Computed values

4H-SiC, Ga_C defect, 4H phase, 1×10²⁰ defects/cm³ on C h sites, +2 charge state, spin moment 3 μB each, excluding scattering by free carriers
functional: HSE06 (partly with r2SCAN force constants) + T-matrix and Boltzmann transport
remark: the same calculation in r2SCAN missed its lab check on dopants that give free carriers; the defect's scattering is probably a little low; leaves out scattering by the defect's spin or reorientation; from a small supercell, whose images affect the defect strongly
mean phonon-defect scattering rate (2 THz): 0.92 ns⁻¹
mean phonon-defect scattering rate (3 THz): 13 ns⁻¹
mean phonon-defect scattering rate (4 THz): 600 ns⁻¹
mean phonon-defect scattering rate (6 THz): 54 ns⁻¹
mean phonon-defect scattering rate (8 THz): 120 ns⁻¹
mean phonon-defect scattering rate (12 THz): 130 ns⁻¹

rutile (TiO₂), In_Ti defect
functional: HSE06
remark: a lower state may be missing; a further charge may be stable; not checked against measurements
lowest stable charge: -1 e

methylated amorphous SiO2 (a model of SiOCH), with 2.8 Si-CH3 and 1.4 OH per nm², RuO4 adsorbed on a full inhibitor layer of butanoic acid (bound by nPrCOOH + OH* → C4H7O2* + H2O; 0.7 per nm²), 1.45 nm² cell
functional: HSE06-D3(BJ)//r2SCAN+rVV10
remark: not checked against measurements; one patch of a glass that a learned potential made; the slab may have a lower form
molecular adsorption energy (negative if bound): -0.47 eV

amorphous In-Ga-O with In:Ga = 1:2, O atom (bonded to 2 In and 2 Ga; 3.31 Å from the defect) at interstitial H (charge -1; as a hydroxyl; nearest metals Ga at 2.3 Å, Ga at 2.5 Å, In at 2.7 Å, Ga at 2.9 Å and In at 3.1 Å)
functional: HSE06 on r2SCAN geometries
remark: such values missed their lab check; a learned potential made the glass; metals trap two of the electrons, and in HSE06 such forms are almost never as stable as charge +1
quadrupole coupling C_Q of ¹⁷O: -3.18 MHz